compound & case & method & remark & smallest separation between an Al atom of the molecule and an O atom of an inhibitor [angstrom] & height of the precursor Al atom above the topmost heavy atom of the undisturbed layer [angstrom] & Q$_{Bader}$(adsorbate) [e] \\
\hline
clean Ru(0001) surface & isopropoxodimethylaluminium adsorbed on a full inhibitor layer of acetic acid (bound by AcOH → C2H3O2* + ½ H2; 7.6 per nm²), supercell area of 1.57 nm² & r²SCAN+rVV10 & the inhibitors move aside, over an unknown barrier & 1.84 & 1.8 & 0.01 \\